First-principles data

Compound; Symmetry; System; Theory; Remark; Result
P-on-Si substitution at the tetragonal-WSi₂(110)/3C-SiC(111) coincidence interface, Si-terminated on the SiC side; -; one solute atom per 0.71 nm², matched at 4:9 surface cells, rotated by 0.2°, SiC strained by -1.7% and -2.5%; GGA-PBEsol; "the same calculation in r2SCAN missed its lab check; an idealized interface, with no sites tried inside the SiC"; Δ(2γ_int) per solute atom in the Rice-Wang model, solute on the WSi₂ fracture surface (negative = embrittling) 0.39 eV
amorphous InZnO_x (In/Zn = 2/1); -; "O atom (bonded to 3 In and 1 Zn; 2.99 Å from the defect) at an O vacancy with one H 3.1 Å away (charge -1; as H on metal; the missing O was bonded to 3 In; the metals nearest to the vacant site are In at 1.5 Å, In at 2.1 Å, In at 2.4 Å, Zn at 2.4 Å and In at 3.6 Å)"; r²SCAN; "not checked against measurements; a learned potential made the glass; it may ionize in a larger cell; metals trap two of the electrons, and in HSE06 such forms are almost never as stable as charge +1; includes a lasting rearrangement of the glass; without the cell's charged background, about 0.2 eV higher per unit of positive charge; with the core hole its sign may differ"; "initial-state oxygen 1s core-electron binding energy minus its mean value in the film without defects 0.18 eV; initial-state ΔBE(O 1s) vs. the same atom without the defect -0.06 eV"
shorted FeCAP made of (001)-oriented Pca21 Hf₀.₅Zr₀.₅O₂ and (111)-oriented, titanium-terminated TiN electrodes; -; 8 cation planes thick, ordered alloy, rock-salt TiN strained to fit the film, abrupt single-domain model, polarization counted from cubic fluorite, with 1/2 O removed and 1/2 N added for each outermost cation at its top interface, polarized away from the top interface, at the interface that the polarization points away from; r2SCAN+rVV10; "not checked against measurements; the film became distorted at an interface"; "areal density of contacts between nitrogen in the film and titanium in the electrode 11.4 per nm²; minimum distance between N in the film and Ti in the electrode 2.02 angstrom; mean contact distance between the film's nitrogen and the electrode's titanium atoms 2.11 angstrom; areal density of contacts between oxygen in the film and titanium in the electrode 11.4 per nm²; minimum distance between O in the film and Ti in the electrode 2.06 angstrom; mean contact distance between the film's oxygen and the electrode's titanium atoms 2.13 angstrom"
gas-phase dissociative ionization e⁻ + PtHMe(cod) → PtHMe⁺ + cod + 2 e⁻; -; cod: 1,5-cyclooctadiene; r2SCAN-D4//ωB97X-D3(BJ); not checked against measurements; thermochemical threshold Eth(0 K) 11.45 eV
gaseous BCl(NEtMe); -; name: chloro(ethylmethylamido)boron; binary-encounter-Bethe (BEB) theory on G0W0 levels//ωB97X-D3(BJ); not checked against measurements; E(σ_max) for electron-impact ionization 72 eV
amorphous In-Ga-Zn oxide (In:Ga:Zn = 5:1:6); -; "O atom (bonded to 1 In and 3 Zn; 3.20 Å from the defect) at an O vacancy (charge 0; the missing O was bonded to 1 In and 2 Zn; nearest metals In at 1.3 Å, Zn at 1.7 Å, Zn at 2.7 Å, Zn at 2.8 Å and Zn at 3.2 Å)"; r²SCAN; "not checked against measurements; a learned potential made the glass; includes a lasting rearrangement of the glass; with the core hole its sign may differ"; "initial-state oxygen 1s core-electron binding energy minus its mean value in the film without defects 0.00 eV; initial-state ΔBE(O 1s) vs. the same atom without the defect -0.12 eV"
CH₃OH* dissociating to CH₃O* + H* on Ru(0001) at 1.9 chd/nm²; -; 1.59 nm² cell, chd: 1,3-cyclohexadiene; r2SCAN+rVV10//rev-vdW-DF2; "the same calculation in rev-vdW-DF2 missed its lab check on clean surfaces' barriers; any barrier to entering the layer is left out"; transition-state energy relative to the gas-phase reactant -0.09 eV
bare Ge(100), with buckled dimers (p(2×2)); -; Zr atom (bonded to 4 N, and to 2 Ge of the surface) of intact adsorbed Zr(NMe2)4, coverage 0.78 per nm²; r2SCAN on r2SCAN+rVV10 geometries; -; ground-state Bader charge of Zr 2.28 e
α-cristobalite SiO2(101) with 4.9 single silanols per nm²; -; those unreacted O-H bonds that were held in place (4 per cell) around the step O-HfI3* + NH3 → O-HfI2(NH2)* + HI (earlier: HfI4 binds at O-H and loses I as HI), 1.6 nm² cell; finite-field PBEsol; "not checked against measurements; another conformer than in r2SCAN+rVV10; each bond is taken as a local mode"; ΣI_IR of their stretches (before the step, E ∥ surface normal) 253 km/mol
gaseous SbMe2(tBu); -; name: (tert-butyl)dimethylantimony; binary-encounter-Bethe (BEB) theory on G0W0 levels//ωB97X-D3(BJ); not checked against measurements; "total electron ionization cross section at 70 eV 23.7 Å²; total electron ionization cross section at 100 eV 22.5 Å²; total electron ionization cross section at 200 eV 17.3 Å²; total electron ionization cross section at 500 eV 9.85 Å²; total electron ionization cross section at 1000 eV 5.90 Å²"
a-In–Ga–Zn–O with cation ratio In:Ga:Zn = 1:3:6; -; "Ga atom (bonded to 4 O; 2.86 Å from the defect) at interstitial H (charge -1; as H on metal; nearest metals Zn at 1.7 Å, Zn at 1.7 Å, Ga at 2.9 Å, Zn at 3.1 Å and Ga at 3.4 Å)"; r²SCAN; "such values missed their lab check; a learned potential made the glass; usually not the lowest form at this charge"; "NQCC C_Q for Ga-71 -26.5 MHz; quadrupole asymmetry parameter η 0.43"
SiO2 on Si0.75Ge0.25(001) strained to Si; -; Si dangling bond (backed by two Si and one Ge, a model of the Pb1 centre) with added Br near the interface, 1.0 Å into the Si0.75Ge0.25 from interface 1; HISS; "one site in one model; the site was built around H, so may be tight; a lower structure may be missing; its depth differs with its charge; not checked against measurements"; "energy gain on capture of a free Br atom (positive if bound) without change of the charge state 0 2.23 eV; binding energy with respect to free atomic bromine (positive if favorable) for a Fermi level at the Si₀.₇₅Ge₀.₂₅ valence band edge 2.23 eV; energy gain on capture of a neutral Br atom from vacuum (Fermi level at the centre of the Si₀.₇₅Ge₀.₂₅ gap, positive if exothermic) 2.23 eV; binding energy relative to an isolated Br atom with the Fermi level at the conduction band minimum of Si₀.₇₅Ge₀.₂₅ (positive = bound) 2.16 eV"
V_O–F complex near the o-Hf₀.₅Zr₀.₅O₂(100)/a-SiO₂ interface; -; 5.9 Å into the orthorhombic Hf0.5Zr0.5O2 from interface 1; HSE; one site in one model; "total spin magnetisation in charge state 0 1 μ_B; F–Zr bond length, the shortest bond of the F atom, in charge state 0 2.183 angstrom; Q(F) from IAO analysis, charge state 0 -0.51 e; largest Hirshfeld atomic magnetic moment, on Zr, in charge state 0 0.33 μ_B"
gas-phase ion-pair formation e⁻ + SiBr(NMe2) → SiBr⁻ + NMe2⁺ (rearranged) + e⁻; -; -; PBE0-D3(BJ)//ωB97X-D3(BJ); not checked against measurements; thermochemical threshold Eth(0 K) 8.32 eV
(N₂)_i in a-InZnO (In:Zn = 1:1); -; mean over sites beside voids; DD-PBE0; "a learned potential made the glass; not checked against measurements; a lower hop is often missed; one hop doesn't show how mobile it is"; minimum energy barrier for one N₂ hop to another site at charge 0 1.60 eV
initial complex formed between WCl₅ and PH₃ in the gas phase before protolytic cleavage to W(PH₂)Cl₄ and HCl; -; doublet; ωB97M-V//ωB97X-D3(BJ); "not checked against measurements; strong spin-orbit coupling is left out"; ΔH(298 K) relative to separated reactants -67.3 kJ/mol
zinc blende GaAs; -; Ru substitutional on Ga, in its lowest form at each charge; HSE; -; isotropic elastic dipole in charge state +1 with the Fermi level at the VBM (positive for lattice expansion) -1.4 eV
polar orthorhombic (Pca21) HfO2 with Y on 12.5% of the cation sites and compensating vacancies on 3.12% of the O sites, with the dopants filling adjacent cation planes in turn, normal to the polar phase's b axis; -; stress-free, Hf28Y4O62 cell, lowest unconstrained path found for polarization reversal in 32 formula units; HSE06 on r2SCAN+rVV10 geometries; -; calculated band-gap energy (at the transition state) 5.56 eV
polar Pca2₁ phase of Hf₀.₅Zr₀.₅O₂ with 12.5 cat.% La and compensating vacancies on 3.12% of O sites; -; clamped to the polar phase's (111) plane at +2% biaxial strain, in its own lowest orientation, one quasi-random Hf14Zr14La4O62 cell; r2SCAN+rVV10; the best-oriented polar phase is strongly distorted; "effective number of nearest neighbors of O 3.2; average bond length of O 2.153 angstrom"
adsorbate-free Ir(111) surface; -; ordered monolayer of the phosphonic acid C12H24F3O3P (R-PO(OH)2 → RPO3H* + ½ H2, R = 12,12,12-trifluorododecyl); BEEF-vdW on rev-vdW-DF2 geometries; this kind of calculation missed its lab check; grafting density σ with minimum energy per molecule (σ = 3.14, 3.93 or 4.49) 3.14 molecules/nm²
reactant complex of the gas-phase abstraction Pt(MeCp)(CH3)3 + O → Pt(MeCp)(CH2)(CH3)2 + OH; -; triplet; ωB97X-D3(BJ); -; "entropy difference ΔS vs. free reactants (298 K, 1 bar) -114.4 J/(mol K); r(Pt–O) for the extra bond linking the two reactants 1.98 angstrom; Pt-O MBO (additional reactant–reactant bond) 0.76; Σq_Hirshfeld (atoms of reactant 1) 0.35 e; Nα − Nβ on the first reactant fragment 1.06"
uncovered (110) surface of SnO₂ with the rutile structure; -; ordered monolayer of the alcohol C18H38O (R-OH → RO* + H*, R = octadecyl, H* on a surface anion), 4.66 molecules per nm², 2 per cell; BEEF-vdW on rev-vdW-DF2 geometries; "this kind of calculation missed its lab check; sensitive to the slab's thickness; such changes were mostly too negative; protons moved, so the layer isn't quite the equation's product"; WF shift vs. uncoated substrate (flat-band vacuum-level step) -2.12 eV
CCCHCHCO* → CCHCHCC* + O* on Rh(100); -; -; optB88-vdW//rev-vdW-DF2; the same calculation in rev-vdW-DF2 missed its lab check; forward activation barrier from the adsorbed reactant 1.14 eV
Ti5Si3; P63/mcm; interstitial Nb; optB86b-vdW on r2SCAN geometries; "not checked against measurements; it pushes an atom of Ti off its site"; solution energy of Nb relative to bulk Nb 2.68 eV